First-principles data

reactant adduct in the vapor-phase ligand-exchange step AlH(CH3)2 + Zn(C2H5)2 → Al(C2H5)(CH3)2 + ZnH(C2H5), calculated as a singlet | PW6B95-D3(BJ)//ωB97X-D3(BJ) (remark: not checked against measurements) | H − H(separated reactants) at 298 K: -45.8 kJ mol⁻¹
reactant complex of the gas-phase ligand exchange Ni(EtCp)2 + AlH3 → NiH(EtCp) + AlH2(EtCp), triplet spin state | r2SCAN-D4//ωB97X-D3(BJ) (remark: not checked against measurements) | H − H(separated reactants) at 298 K: -61.3 kJ mol⁻¹